Simulation summary

r2SCAN predicts that a neutral Pd vacancy (site 3 of 5) in WPd12In3 [P4/mmm] (32-atom cell) has an electronic DOS in a window of about ±0.4 eV centered on the Fermi energy of 0.451 states/eV per atom.
r2SCAN+rVV10 predicts that Ge substituting for As in BaRu2AsP [I4mm] (1 in 5) has an electronic DOS in a window of about ±0.4 eV centered on the Fermi energy of 0.359 states/eV per atom.
HSEsol gives a Ti dopant on a Hf site (TiHf) (7-fold site) in Hf₅AgSn₃ [P6₃/mcm] (substituted fraction x = 1/20) an electronic DOS in a window of about ±0.4 eV centered on the Fermi energy of 0.543 states/eV per atom.
SG4 predicts that a neutral vacancy on the Pd sublattice (VPd) in CuPt-type PdAg (32-site supercell) has an electronic DOS in a window of about ±0.4 eV centered on the Fermi energy of 0.518 states/eV per atom.
LDA gives I substituting for Te (next to 1 Nb and 2 W) in NbW2MoTe8 [Pmm2] (1 in 16) (remark: doubtful: the average over energy may be far from the value at the Fermi level itself, and can even change the other way) an electronic DOS in a window of about ±0.4 eV centered on the Fermi energy of 0.269 states/eV per atom.
PBEsol gives Ag substituting for Pt (next to 3 Ca, 3 In, 1 La and 4 Pt) in CaLaPt4In2 [P-6m2] (1 in 16) an electronic DOS in a window of about ±0.4 eV centered on the Fermi energy of 0.454 states/eV per atom.
r2SCAN gives an In dopant on a Pd site (InPd) (next to 3 Au, 5 Mg and 4 Pd) in Mg₄Pd₅Au₄ [P1̄] (substituted fraction x = 1/10) an electronic DOS in a window of about ±0.4 eV centered on the Fermi energy of 0.305 states/eV per atom.
r2SCAN+SOC predicts that a N dopant on a C site (NC) (next to 2 Ta and 4 Ti) in Ti₅Ta₃C₄ [Cm] (substituted fraction x = 1/8) has an electronic DOS in a window of about ±0.4 eV centered on the Fermi energy of 0.611 states/eV per atom.